First-principles data

According to r2SCAN+rVV10//rev-vdW-DF2, CHC(O)O* → CHCO* + O* on Ir(100) (remark: the same calculation in rev-vdW-DF2 missed its lab check; no saddle was found on the path) has an energy of the proposed path's top above the adsorbed reactant of 0.62 eV.
At the rev-vdW-DF2 level, the decomposition of SiClI* into SiCl* and I* over the Mo/Si-terminated (110) facet of MoSi2 in its tetragonal phase (remark: this method missed its lab check; no saddle, as the path falls straight to the products) shows an energy of the proposed path's top above the adsorbed reactant of 0.14 eV.
At the rev-vdW-DF2 level, the dissociation of adsorbed RuOF4 into adsorbed RuF4 and O on Al-precovered Ru(0001) (13.8 Al atoms per nm²) (in-plane cell area 1.02 nm²) (remark: this method missed its lab check on clean surfaces' barriers; an adsorbed state may be short-lived; it may split as it lands; no saddle, as the path falls straight to the products; further bonds break past the saddle; the top lies below the separated reactants or products) shows an energy of the proposed path's top above the adsorbed reactant of -0.06 eV.
According to RPBE//rev-vdW-DF2, the reaction Ni(CH3NC(CH3)NCH2)* → Ni* + CH3NC(CH3)NCH2* on Ni/Si-terminated NiSi(010) (axes b < a < c) (remark: the barrier may be far too high, as the top wasn't joined to the reactant; no saddle, as the path falls straight to the products) has an energy of the proposed path's top above the adsorbed reactant of 0.48 eV.